First-principles data

rev-vdW-DF2 run on CdI2-type hafnium(IV) sulfide, +3.6% strain applied along the [1-100] axis finished: volume = 22.5 Å³ per atom
optB88-vdW run on O3PtSr (#63) finished: volume = 12.8 Å³ per atom
WC run on Al4CoCu2NiPt2 (#8) finished: volume = 14.3 Å³ per atom
r²SCAN run on CMo3P2 (#155) finished: volume = 13.1 Å³ per atom
r2SCAN+rVV10 run on Ga6InP7 (#160) finished: volume = 20.8 Å³ per atom
PBEsol run on BCNa (#194), under biaxial strain of -3% in the (0001) plane finished: volume = 8.9 Å³ per atom
MACE-MPA-0+D3(BJ) (machine-learned potential) run on Mo3S3Se2Te (#8), under biaxial strain of +1.5% in the (001) plane finished: volume = 20.2 Å³ per atom
r²SCAN run on Mn4Ni4BiSb3 (P-43m) finished: volume = 17.4 Å³ per atom